First-principles data

compound  space group  method  result
CsRbCa2As2  P4mm  PET-OMat-S (machine-learned potential)  G$_H$ 10.46 GPa; isotropic Young's modulus in the Voigt–Reuss–Hill (VRH) scheme 26.70 GPa; single-crystal elastic constant C11 41.53 GPa; single-crystal elastic constant C12 7.46 GPa; single-crystal elastic constant C13 12.81 GPa; single-crystal elastic constant C33 30.54 GPa
MgCdSi2P4  I-4  PET-OMat-S (machine-learned potential)  G$_H$ 35.86 GPa; isotropic Young's modulus in the Voigt–Reuss–Hill (VRH) scheme 92.37 GPa; maximum zone-centre vibrational frequency of the computational cell 461.6 cm^-1; Poisson's ratio (Voigt–Reuss–Hill average) 0.288; longitudinal acoustic velocity (polycrystalline average) 6.264 km s⁻¹; polycrystalline shear wave velocity 3.417 km s⁻¹
AlCdAsSe  R3m  PET-OMAD-S (machine-learned potential)  G$_H$ 25.36 GPa; isotropic Young's modulus in the Voigt–Reuss–Hill (VRH) scheme 66.50 GPa; single-crystal elastic constant C11 94.40 GPa; single-crystal elastic constant C12 39.54 GPa; single-crystal elastic constant C13 36.94 GPa; single-crystal elastic constant C33 114.1 GPa
Al$_9$CuAg$_2$  P-3m1  PET-OMat-S (machine-learned potential)  G$_H$ 7.12 GPa; isotropic Young's modulus in the Voigt–Reuss–Hill (VRH) scheme 20.70 GPa; single-crystal elastic constant C11 82.18 GPa; single-crystal elastic constant C12 69.59 GPa; single-crystal elastic constant C13 81.23 GPa; single-crystal elastic constant C33 94.09 GPa
AlInZnSe$_3$S  P1  PET-OMAD-S (machine-learned potential)  G$_H$ 21.30 GPa; isotropic Young's modulus in the Voigt–Reuss–Hill (VRH) scheme 53.71 GPa; maximum zone-centre vibrational frequency of the computational cell 409.4 cm^-1; mixing energy relative to ZnInAlS$_4$ and ZnInAlSe$_4$ in the I-4 structure 2.675 meV/atom; Poisson's ratio (Voigt–Reuss–Hill average) 0.261; longitudinal acoustic velocity (polycrystalline average) 3.775 km s⁻¹
MoPt4  I4/m  PET-OMat-S (machine-learned potential)  G$_H$ 100.2 GPa; isotropic Young's modulus in the Voigt–Reuss–Hill (VRH) scheme 266.2 GPa; single-crystal elastic constant C11 366.6 GPa; single-crystal elastic constant C12 188.4 GPa; single-crystal elastic constant C13 214.1 GPa; single-crystal elastic constant C33 354.6 GPa
Ga$_2$InSc$_2$N$_5$  C2/m  PET-MAD-S 1.6 (machine-learned potential)  G$_H$ 119.5 GPa; isotropic Young's modulus in the Voigt–Reuss–Hill (VRH) scheme 300.6 GPa; maximum zone-centre vibrational frequency of the computational cell 664.6 cm^-1; Poisson's ratio (Voigt–Reuss–Hill average) 0.257; longitudinal acoustic velocity (polycrystalline average) 7.580 km s⁻¹; polycrystalline shear wave velocity 4.333 km s⁻¹
K3H2Cl  P-3m1  PBEsol+D3(BJ)-ATM  G$_H$ 11.04 GPa; isotropic Young's modulus in the Voigt–Reuss–Hill (VRH) scheme 27.22 GPa; single-crystal elastic constant C11 29.93 GPa; single-crystal elastic constant C12 9.42 GPa; single-crystal elastic constant C13 11.55 GPa